Computed values

crystal, space group, case, theory, effective mass of electrons [mₑ], measured
NbTaRb₂O₆, "Pm, No. 6", keeping the K₂TaNbO₆ lattice, LDA, 0.42, -
GeSb₂Se₄, "R3m, No. 160", -, LAK, 0.26, -
rhombohedral TiBaO₃, -, ε_biax = +3% in the (0001) plane, GLLB-SC, 2.33, TiBaO3 (P4mm): electron mass = 6.5 m_e (n-type)
AlBNAs, "P3m1, No. 156", -, GGA-PBEsol, 0.26, -
HfSiO₄, "I4₁md, No. 109", -, PBEsol+U, 0.47, -
Sn₂ZrHfS₈, "Pm, No. 6", ε_biax = -1% in the (001) plane, PBE+D3(BJ), 0.70, -
tetragonal NbNaO₃, "P4/mbm, No. 127", ε_biax = +0.5% in the (100) plane, GGA-PBEsol, 0.40, -
ZrHfGe₂S₈, "P2, No. 3", -, GGA-PBE, 0.42, -